Relaxed structures from a DFT study of Ca on Ga's site next to a vacancy of N in GaN (P63mc)

They can include metastable forms, forms that only their symmetry keeps from distorting, and reference structures, such as a clean host or a free molecule. Many lattices were held, and may come from another functional. Learned potentials proposed many of the starting structures, and made any amorphous part.

A supercell with the defect (1 Ca, 77 Ga and 77 N atoms), relaxed in r2SCAN:
155
Lattice="11.1438 -2.7574 5.1846 -1.592 -8.2721 10.3692 6.3679 -5.5148 -10.3692" pbc="T T T"
N 7.944 -6.433 -8.415
Ga 6.349 -7.351 -7.776
N 6.352 -7.352 -5.828
N 9.53 -7.361 -5.843
N 4.781 -4.591 -5.82
N 12.736 -7.382 -5.725
Ga 6.367 -9.189 -5.183
Ga 4.764 -6.426 -5.193
Ga 7.947 -6.434 -5.183
Ga 11.091 -6.405 -5.182
N 10.961 -6.326 -3.291
N 6.38 -9.195 -3.231
N 9.599 -9.186 -3.234
N 15.869 -9.186 -3.231
N 4.753 -6.436 -3.238
N 7.905 -6.434 -3.232
N 3.196 -3.667 -3.198
N 6.363 -3.677 -3.227
Ca 12.736 -7.519 -2.705
Ga 11.179 -10.167 -2.625
Ga 14.291 -10.171 -2.623
Ga 4.78 -10.113 -2.593
Ga 7.977 -10.109 -2.593
Ga 6.34 -7.354 -2.591
Ga 9.512 -7.32 -2.593
Ga 15.957 -7.32 -2.591
Ga 4.776 -4.597 -2.584
Ga 7.956 -4.593 -2.594
N 11.162 -10.104 -0.668
N 14.305 -10.106 -0.666
N 6.378 -12.865 -0.644
N 4.778 -10.112 -0.641
N 7.97 -10.109 -0.644
N 3.186 -7.352 -0.63
N 6.361 -7.356 -0.638
N 9.547 -7.348 -0.637
N 4.782 -4.597 -0.628
N 7.958 -4.595 -0.635
N 11.141 -4.589 -0.634
N 3.186 -1.832 -0.623
N 12.736 -7.354 -0.466
Ga 4.788 -11.95 0.003
Ga 14.327 -11.952 -0.007
Ga 7.966 -11.947 -0.002
Ga 11.15 -11.949 -0.007
Ga 3.187 -9.188 0.008
Ga 6.371 -9.195 -0.002
Ga 9.56 -9.183 -0.011
Ga 4.775 -6.435 0.006
Ga 7.954 -6.436 -0.002
Ga 11.147 -6.43 0.022
Ga 14.324 -6.43 0.025
Ga 3.183 -3.679 -0.007
Ga 6.37 -3.676 0.008
Ga 9.554 -3.677 -0.003
Ga 1.591 -0.913 0.003
Ga 12.734 -9.181 0.052
N 7.975 -11.949 1.946
N 11.149 -11.944 1.939
N 14.336 -11.949 1.943
N 6.378 -9.193 1.949
N 9.56 -9.194 1.944
N 9.558 -14.712 1.975
N 4.827 -11.948 1.952
N 3.209 -9.153 1.956
N 12.731 -9.212 1.993
N 1.589 -6.426 1.955
N 4.783 -6.426 1.957
N 7.958 -6.439 1.953
N 11.128 -6.422 1.984
N 3.181 -3.678 1.95
N 6.37 -3.672 1.971
N 9.55 -3.676 1.953
Ga 6.391 -12.867 2.599
Ga 9.561 -12.861 2.585
Ga 12.739 -12.858 2.585
Ga 4.781 -10.108 2.588
Ga 7.968 -10.111 2.588
Ga 11.139 -10.116 2.608
Ga 14.324 -10.117 2.607
Ga 6.368 -7.359 2.586
Ga 9.552 -7.357 2.595
Ga 3.186 -7.337 2.592
Ga 12.734 -7.35 2.579
Ga 1.588 -4.592 2.592
Ga 4.771 -4.595 2.578
Ga 7.966 -4.604 2.576
Ga 11.142 -4.589 2.601
Ga 3.171 -1.84 2.584
Ga 6.367 -1.844 2.635
N 14.348 -15.633 4.527
N 9.558 -12.852 4.526
N 12.739 -12.851 4.525
N 4.775 -10.114 4.544
N 7.962 -10.11 4.541
N 3.177 -7.356 4.546
N 6.367 -7.363 4.54
N 9.556 -7.365 4.548
N 12.736 -7.352 4.544
N 1.592 -4.594 4.548
N 4.765 -4.617 4.542
N 7.972 -4.621 4.542
N 6.376 -12.869 4.551
N 1.594 -10.106 4.552
N 11.142 -10.114 4.557
N 11.142 -4.592 4.557
Ga 12.787 -14.678 5.186
Ga 4.78 -11.952 5.189
Ga 11.148 -11.954 5.194
Ga 7.964 -11.946 5.193
Ga 3.181 -9.197 5.185
Ga 6.367 -9.204 5.182
Ga 9.552 -9.2 5.193
Ga 12.734 -9.189 5.184
Ga 4.77 -6.462 5.174
Ga 7.965 -6.466 5.176
Ga 1.588 -6.435 5.184
Ga 11.147 -6.437 5.18
Ga 6.37 -3.757 5.156
Ga 3.181 -3.671 5.178
Ga 9.553 -3.671 5.183
N 12.918 -14.598 7.077
N 7.937 -11.912 7.143
N 11.148 -11.949 7.143
N 3.183 -9.196 7.141
N 6.357 -9.197 7.135
N 9.552 -9.196 7.144
N 4.773 -6.469 7.127
N 7.959 -6.474 7.128
N 1.597 -6.431 7.137
N 11.139 -6.429 7.136
Ga 9.529 -12.848 7.776
Ga 12.764 -12.85 7.777
Ga 1.592 -10.109 7.791
Ga 4.771 -10.117 7.782
Ga 7.95 -10.098 7.784
Ga 11.146 -10.117 7.777
Ga 0.001 -7.352 7.774
Ga 3.171 -7.369 7.782
Ga 6.364 -7.379 7.779
Ga 9.566 -7.366 7.779
N 4.775 -10.111 9.737
N 7.955 -10.103 9.74
N 11.143 -10.11 9.732
N 3.19 -7.356 9.733
N 6.37 -7.36 9.73
N 9.553 -7.351 9.728
Ga 11.144 -11.954 10.371
Ga 3.188 -9.194 10.385
Ga 6.363 -9.196 10.384
Ga 9.553 -9.192 10.369
N 11.145 -11.948 12.329
N 6.358 -9.194 12.343
N 9.555 -9.191 12.318
Ga 7.965 -10.112 12.955
